| compound | space group | functional | remark | result | experiment |
|---|---|---|---|---|---|
| Heusler Co2MnGa | - | DFT-PBEsol | - | density of states within about 0.2 eV of the Fermi level 0.555 states/eV per atom; mean Fermi velocity 1.888 10⁵ m/s; spin polarisation near the Fermi level 75.32 %; largest spin moment on one atom 2.659 μB; magnetocrystalline anisotropy (positive for an easy axis) 0.000 meV/atom; magnetocrystalline anisotropy per volume (positive for an easy axis) 0.000 MJ/m³ | ordered moment = 3 μB (L21, for Mn) |
| Hf6AlGaN | P3m1 | PET-OMat-S (machine-learned potential) | without LO-TO splitting | highest zone-center phonon 497 cm-1 | - |
| Cr2InC | R3m | DFT-PBEsol | - | density of states within about 0.2 eV of the Fermi level 0.939 states/eV per atom; mean Fermi velocity 2.359 10⁵ m/s; shear modulus (Hill average) 106.0 GPa; Young's modulus (Hill average) 265.9 GPa; elastic constant C11 333.7 GPa; elastic constant C12 107.7 GPa | - |
| Cs3ErV2O8 | P-3m1 | PET-OMat-S (machine-learned potential) | - | volume 19.8 Å³/atom | - |